Calculated properties

Ni3(AsO4)2 (Cmce); r2SCAN+U+rVV10 (remark: the magnetic order is undecided); net magnetization: 0.15 μB per atom